DFT results

BaZnGe (P6_3/mmc) was studied in r²SCAN, where its thermal expansion coefficient along the a axis at 300 K equals 13.5 10⁻⁶/K, its linear thermal expansion coefficient αb at 300 K equals 13.5 10⁻⁶/K and its αc(300 K) equals 17.8 10⁻⁶/K.